DFT results

Within HSE06 trap levels in a Markov noise model with charge-sheet steps, threefold-coordinated F in 4 nm HfO₂ on 1 nm SiO₂ with a +0.2 V dipole is found to have a log10 of the telegraph noise in µV of 2.45.